low cristobalite (O2Si), (001) surface plane, t_film = 12.0 Å; HSE06@PBE; ionization potential (IP) 9.28 eV; vs measured: O2Si (amorphous): ionisation energy 9.4 eV
brannerite-type CdO6V2(010) slab, t_film = 3.5 Å; PBEsol; ionization potential (IP) 7.65 eV
B1 PbSe(001) slab, t_film = 6.2 Å; optB88-vdW; ionization potential (IP) 4.68 eV
GaAlNAs (space group R3m), (11-20) surface, 3.6 Å film; r2SCAN; ionization potential (IP) 5.88 eV
GeSn(11-20) slab (space group R-3m), d_slab = 8.5 Å, hydrogen termination; PBE; ionization potential (IP) 4.38 eV
AgBrClNa(11-20) slab (space group R3m), t_film = 4.1 Å; HSE06@PBE; ionization potential (IP) 6.84 eV
cubic diamond (C), (111) surface plane, d_slab = 14.4 Å, hydrogen termination; HSE06@PBE; ionization potential (IP) 4.04 eV
HfSSe5Sn2 (space group Cm), atomically thin sheet, 2-layer stack; LDA (remark: doubtful); ionization potential (IP) 5.87 eV
AlN(110) slab (space group F-43m), t_film = 15.6 Å; r2SCAN; ionization potential (IP) 5.82 eV; vs measured: AlN (P63mc): ionisation energy 9.5 eV (air-exposed epitaxial film, unchanged after sputter and anneal, synchrotron ARUPS)
C2Si(11-20) slab (space group P3m1), t_film = 5.9 Å; PBEsol; ionization potential (IP) 5.13 eV
ZnGeAs2, (110) film, about 8 Å thick; LDA; ionization potential (IP) 5.09 eV
Mg2SSe(11-20) slab (space group R3m), t_film = 18.2 Å; PBE; ionization potential (IP) 6.42 eV